DFT results

Sr₃La₂O₅Te (P4/mmm) / DFT-PBEsol / softest optical mode frequency at q = 0 (negative if unstable): -166.7 cm⁻¹ / photon energy at which the absorption coefficient reaches 10 μm⁻¹: 3.290 eV / 589 nm reflectivity: 19.87 % / 589 nm refractive index: 2.588 / optical constant k at λ = 589 nm: 0.214 / 193 nm refractive index: 1.903
TlSiS3 (P-31m), +0.5% biaxial strain in the (0001) plane / rVV10 / softest optical mode frequency at q = 0 (negative if unstable): 22.96 cm⁻¹
In₂AgZn (P4mm) / DFT-PBEsol / softest optical mode frequency at q = 0 (negative if unstable): 25.43 cm⁻¹
Au₂Ga₂Se₃Te (C2) / PET-MAD-S 1.6+D3(BJ) (machine-learned potential) / softest optical mode frequency at q = 0 (negative if unstable): -26.41 cm⁻¹
ZrOsIrAl (F-43m) / DFT-r2SCAN / softest optical mode frequency at q = 0 (negative if unstable): 174.2 cm⁻¹ / lattice thermal conductivity (κxx + κyy + κzz)/3 at room temperature: 18.41 W m⁻¹ K⁻¹ / orientation-averaged phonon thermal conductivity at room temperature for isotopically pure material: 19.07 W m⁻¹ K⁻¹
SrPd₂SiSb (I4mm) / DFT-r2SCAN / softest optical mode frequency at q = 0 (negative if unstable): 45.12 cm⁻¹
SrIr₂O₆ (P-31m) / SevenNet-0 (machine-learned potential) / softest optical mode frequency at q = 0 (negative if unstable): 90.99 cm⁻¹
tin diselenide (I-42d), -4.5% uniaxial strain along [110] / AM05 / softest optical mode frequency at q = 0 (negative if unstable): 31.06 cm⁻¹
ordered SnS₁.₇₅Te₀.₂₅ (R3m) / PET-OMat-S (machine-learned potential) / softest optical mode frequency at q = 0 (negative if unstable): 58.17 cm⁻¹
CsKLi₂ZrSe₄ (P2), -3% uniaxial strain along [100] / DFT-PBEsol / softest optical mode frequency at q = 0 (negative if unstable): 32.11 cm⁻¹ / mean high-frequency relative permittivity: 4.290 / n_avg (long-wavelength limit, mean over directions): 2.071
Ni₄PtAl₅ (P4/mmm) / DFT-HSE06 / softest optical mode frequency at q = 0 (negative if unstable): 69.36 cm⁻¹
Cu₂ZnGeS₂Se₂ (Fmm2) / DFT-PBEsol / softest optical mode frequency at q = 0 (negative if unstable): 66.02 cm⁻¹ / lattice thermal conductivity (κxx + κyy + κzz)/3 at room temperature: 7.509 W m⁻¹ K⁻¹ / orientation-averaged phonon thermal conductivity at room temperature for isotopically pure material: 7.624 W m⁻¹ K⁻¹
molybdenum tribromide (R-3c) / DFT-HSE06 (remark: not the ground state) / softest optical mode frequency at q = 0 (negative if unstable): 65.00 cm⁻¹
SrRhSi (P4/nmm), on the lattice of SrCoSi / DFT-r2SCAN / softest optical mode frequency at q = 0 (negative if unstable): 94.43 cm⁻¹
ordered Ga₀.₇₅Al₀.₂₅N (R3m) / DFT-PBEsol / softest optical mode frequency at q = 0 (negative if unstable): 103.2 cm⁻¹ / mean high-frequency relative permittivity: 5.583 / n_avg (long-wavelength limit, mean over directions): 2.363 / ne − no: -0.007
Zr₂Ga (I4/mcm) / DFT-HSE06 / softest optical mode frequency at q = 0 (negative if unstable): 89.39 cm⁻¹
Na₂Al₂STeSe₂ (C2) / PET-MAD-S 1.6 (machine-learned potential) / softest optical mode frequency at q = 0 (negative if unstable): 54.85 cm⁻¹
Ga3AlPSb3 (Pmm2) / DFT-r2SCAN / softest optical mode frequency at q = 0 (negative if unstable): 54.01 cm⁻¹
Cd₃HgSTe₃ (P3m1), -0.5% uniaxial strain along [11-20] / DFT-r2SCAN / softest optical mode frequency at q = 0 (negative if unstable): 18.87 cm⁻¹
ferroelectric orthorhombic hafnium oxide, at 5 GPa / DFT-r2SCAN / softest optical mode frequency at q = 0 (negative if unstable): 130.6 cm⁻¹ / lattice thermal conductivity (κxx + κyy + κzz)/3 at room temperature: 14.86 W m⁻¹ K⁻¹ / orientation-averaged phonon thermal conductivity at room temperature for isotopically pure material: 14.92 W m⁻¹ K⁻¹; vs observed: HfO2 (phase not stated) at ambient pressure: thermal conductivity 1.14 W/(m K) (298 to 698 K)
Cs2K2ZnP2 (R-3m) / DFT-r2SCAN / softest optical mode frequency at q = 0 (negative if unstable): 40.03 cm⁻¹ / mean high-frequency relative permittivity: 4.465 / n_avg (long-wavelength limit, mean over directions): 2.113
Ga₂Al₃P₃As₂ (Imm2), at 2 GPa / DFT-r2SCAN / softest optical mode frequency at q = 0 (negative if unstable): 83.55 cm⁻¹ / mean high-frequency relative permittivity: 8.470 / n_avg (long-wavelength limit, mean over directions): 2.910
K3NaN4F2 (Cm) / DFT-PBEsol / softest optical mode frequency at q = 0 (negative if unstable): 86.36 cm⁻¹
Cu₂SnCl₆ (R3), +3% biaxial strain in the (0001) plane / HSE06+D3(BJ) / softest optical mode frequency at q = 0 (negative if unstable): 61.66 cm⁻¹
ZrRuTe (F-43m) / PET-OMat-S (machine-learned potential) / softest optical mode frequency at q = 0 (negative if unstable): 173.6 cm⁻¹
RbMg₄Sb₃ (P4/mmm), at 2 GPa / LC-ωPBE+SOC / softest optical mode frequency at q = 0 (negative if unstable): 56.03 cm⁻¹
Sn₂Si₃C₄Ge (R3m) / DFT-r2SCAN / softest optical mode frequency at q = 0 (negative if unstable): 68.75 cm⁻¹
Ta₂ZnAl (Amm2), +1% biaxial strain in the (001) plane / DFT-PBEsol / softest optical mode frequency at q = 0 (negative if unstable): 72.22 cm⁻¹
γ′-Pt₃Al, -0.75% uniaxial strain along [111] / DFT-r2SCAN / softest optical mode frequency at q = 0 (negative if unstable): 98.35 cm⁻¹
Sb₄AlP₄As (I-4m2) / DFT-r2SCAN / softest optical mode frequency at q = 0 (negative if unstable): -49.89 cm⁻¹
Ba2OBrI (C2/m), on the lattice of Sr2OBrI / DFT-PBEsol / softest optical mode frequency at q = 0 (negative if unstable): 21.87 cm⁻¹ / mean high-frequency relative permittivity: 3.803 / n_avg (long-wavelength limit, mean over directions): 1.950
ordered TlI₀.₅Cl₀.₅ (Amm2), -1% biaxial strain in the (001) plane / r2SCAN+rVV10 / softest optical mode frequency at q = 0 (negative if unstable): 15.98 cm⁻¹